ordered Ga0.75Al0.25As (11-20) surface (P3m1, trigonal), 10.0 Å film; DFT (PBEsol); E_vac − E_VBM: 5.22 eV
AlInSe3 (R3c, rhombohedral), neutral indium vacancy, 30-atom cell, from the pure elements; PW91 (remark: doubtful: it includes the strain energy of another functional's geometry); formation energy: 3.64 eV
KLaO6Ti2 (P4/mmm, tetragonal); HSEsol; computed largest spacing between adjacent energy levels near the Fermi level: 3.209 eV; computed E_LUMO − E_HOMO: 3.209 eV
Ge6Si (Cm, monoclinic), gallium replacing germanium (site 3 of 12), 8.33% Ga; GFN1-xTB (tight binding); computed E_LUMO − E_HOMO: 0.000 eV
ordered In0.5Ga0.5Se (R3m, rhombohedral), 2D slab, 4 layers; SCAN; computed band gap: 0.76 eV
Bi2O2S (I4/mmm); HSEsol; computed band gap: 1.50 eV
FeO (P42/mmc), (101) surface, 7.4 Å film; DFT (PBE) (remark: not the ground state); total magnetic moment per atom: 1.49 Bohr magnetons per atom
O6SnSr2Zr (100) surface (P4/mbm, tetragonal), 8.7 Å film; r2SCAN meta-GGA; electron affinity: 3.30 eV
CoCuSi2 (Pmc21, orthorhombic), nickel replacing cobalt, 1 in 8; DFT (PBEsol); average DOS within approximately ±0.4 eV of the Fermi level: 0.316 states/eV per atom
Ni2TlS2 (I4/mmm), (101) surface, 3.6 Å film; DFT (PBEsol); avg. NN distance rNN: 2.302 Å; film thickness (nucleus to nucleus): 2.484 Å; shortest interatomic distance: 2.074 Å
AlSb (F-43m, cubic), neutral antimony vacancy, 32-atom cell, Sb-rich; DFT (PBE); formation energy: 3.73 eV
Be2CaGe2 (P4/nmm, tetragonal), zirconium replacing calcium, 1 in 8; DFT (PBEsol) (remark: doubtful: it includes the strain energy of another functional's geometry); substitutional energy: 1.04 eV
ordered Hf0.5Ti0.5 (100) surface (C2, monoclinic), 10.5 Å film; DFT (PBEsol); specific surface energy: 2.21 J/m2
2H-Te2W, 2D slab, 2 layers; vdW-DF2; electron effective mass m*: 0.34 mₑ
Sb2Te3, 2D slab; LAK; computed largest spacing between adjacent energy levels near the Fermi level: 0.912 eV; computed E_LUMO − E_HOMO: 0.912 eV
FISr (P4/nmm, tetragonal); DFT-LDA; electron effective mass m*: 0.28 mₑ